rSCAN run on indium monophosphide finished: CBM effective mass = 0.07 m_e; vs measured: electron mass 0.075 m_e (300 K)
r2SCAN+rVV10 run on half-Heusler LiCdAs (F-43m) finished: CBM effective mass = 0.04 m_e